Computed values

r2SCAN+rVV10 run on low-cristobalite SiO2(101) (single-silanol coverage: 4.9 nm⁻²), band of the bend of OH bonded to Hf (the higher in wavenumber of 2 such; one mode per cell) at the reacting site after the step Hf-O-H* + SiMe3(NMe2) → Hf-O-SiMe3* + HNMe2 (earlier: HfCl4 binds at O-H and loses Cl as HCl, then H2O replaces the grafted group's Cl with OH, releasing HCl (three times)), simulation cell of 1.6 nm² (remark: not checked against measurements; the product may have lower forms; less sure, as it couples to atoms that were held) finished: IR intensity per cell with the field normal to the surface = 1.8 km/mol